Formula; Symmetry; Case; Theory; Result
Cu2Al2Se3Te; C2; P substituting for Se (site 2 of 2), 1 in 12; DFT (PBEsol); substitutional energy 1.04 eV
tetragonal Bi₂O₂Te (bismuth oxytelluride); I4/mmm, No. 139; As replacing Te, 1 of 5 replaced; DFT (PBEsol); calculated gap between the highest occupied and lowest unoccupied levels 0.000 eV
monoclinic MnZrS₃; P2₁/m, No. 11; (100)-oriented surface, film 13.9 angstroms in thickness; optB86b-vdW; vacuum work function 5.12 eV
Hf3GeCN; P-3m1; -; DFT (r2SCAN); "length of lattice vector a 3.249 Å; cell parameter along the c axis 18.78 Å"